1. Li2Mo4O13 (space group P-1): HSE06 computed lowest direct bandgap 3.59 eV, computed electronic band gap Eg with SOC included 3.57 eV
2. rhombohedral Zn3Ga5 (space group R-3m, No. 166): r2SCAN G 25.4 GPa, Young's modulus of elasticity 67.7 GPa, transverse contraction ratio 0.33, ρ 6.78 g/cm^3, B 65.4 GPa, universal anisotropy index (5G_V/GR + KV/KR − 6) 1.1
3. CuCrHfSe4 (space group Imma): r2SCAN Se 4p-band center vs. VBM (occupied states) -3.46 eV
4. monoclinic C5H6ClNO4S2 (space group P21/c, No. 14): r2SCAN+rVV10 electric field gradient Vzz at N -7.12 ×10²¹ V/m², (Vxx − Vyy)/Vzz at the N site 0.41, absolute value of eQV_zz/h at the nitrogen nucleus 3.52 MHz, frequency of the uppermost N NQR line 3.00 MHz, electric field gradient Vzz at Cl 31.8 ×10²¹ V/m², (Vxx − Vyy)/Vzz at the Cl site 0.16
5. monoclinic Rb2TiSi6O15 (space group Cc, No. 9): r2SCAN average Bader volume of Rb 27.6 Å^3, average Bader volume of Ti 6.7 Å^3, average Bader volume of Si 2.7 Å^3, average Bader volume of O 17.3 Å^3
6. Ba2Pd6AlSn (space group C2/m): r2SCAN resistivity–mean free path product along the worst axis 36.7 ×10⁻¹⁶ Ω m²
7. CsYGeSe3 (space group P21/m): r2SCAN+rVV10 dNN(Ge–Se) 2.44 Å, dNN(Y–Se) 2.82 Å, dNN(Cs–Se) 3.59 Å
8. hexagonal Nb4AuSnC2 (space group P-6m2, No. 187): r2SCAN real part of the dielectric function at 633 nm -1.8, imaginary relative permittivity (2nk) at 633 nm 17